DFT results

At the r2SCAN+rVV10//rev-vdW-DF2 level, MoH2(cyclo[CCHCHCHCH])Cp adsorbed on Mo(321) (remark: the same calculation in rev-vdW-DF2 missed its lab check; some starts fell apart, so it may be short-lived) shows a ΔE$_{f}$ (vs. Mo(s), CH$_{4}$(g), H$_{2}$(g)) of 7.36 eV.
At the r2SCAN level, a Zn atom (bonded to 5 O; 2.88 Å from the defect) at interstitial H (charge +1; as a hydroxyl; nearest metals Ga at 2.4 Å, Zn at 2.7 Å, Zn at 2.9 Å, Zn at 2.9 Å and Ga at 3.1 Å) in InGaZnO$_{4}$ in a low-density amorphous state at 5.24 g/cm³ (remark: such values missed their lab check; a learned potential made the glass) shows a ⁶⁷Zn C_Q of 26.7 MHz and an asymmetry η$_{Q}$ of the quadrupole coupling tensor of 0.56.
According to RPBE, Ag2/Co(0001) (most stable cluster geometry obtained, surface reaction not included) (remark: the same calculation in r2SCAN+rVV10 missed its lab check) has a cluster binding energy per atom vs. separated adatoms on the surface (positive = bound) of 0.03 eV, a single-atom removal energy, referenced to an isolated adatom on the surface of 0.05 eV, an energy per metal atom referenced to the bulk phase of the metal of 0.04 eV and a binding energy per atom relative to free atoms (positive = bound) of 1.98 eV.
According to collision-limit rate theory on ωB97M-V//ωB97X-D3(BJ), IrCl(CO)$_{3}$ + CH$_{3}$OH → Ir(CH$_{3}$O)(CO)$_{3}$ + HCl (gas-phase protonolysis) (remark: this method missed its lab check on rates; no saddle was found, and the real rate may be far lower) has an upper-bound log₁₀[k$_{∞}$(100 °C)/(cm³ molec⁻¹ s⁻¹)] of -23.1, an upper-bound log₁₀[k$_{∞}$(200 °C)/(cm³ molec⁻¹ s⁻¹)] of -20.3, an upper-bound log₁₀[k$_{∞}$(300 °C)/(cm³ molec⁻¹ s⁻¹)] of -18.5 and an upper-bound log₁₀[k$_{∞}$(400 °C)/(cm³ molec⁻¹ s⁻¹)] of -17.2.